DFT results

[LAK on r2SCAN geometries] amorphous InGaZnO4 (cooled at 270 K/ps), Ga atom (neighbours O at 1.82, 1.92, 1.95, 2.00 and 2.02 Å; nearest metal Ga at 2.78 Å; 6.78 Å from the defect) at an O vacancy holding one H (charge 0; as H on metal; the missing O was bonded to 2 In, 1 Ga and 1 Zn; nearest metals Ga at 1.8 Å, Zn at 2.0 Å, In at 2.3 Å, In at 3.6 Å and In at 3.7 Å) (remark: a learned potential made the glass; this form is never the stable one in HSE06): net s spin on the atom (in its PAW sphere) = 0.004 electrons, net p spin on the atom (in its PAW sphere) = 0.005 electrons, net d spin on the atom (in its PAW sphere) = 0.002 electrons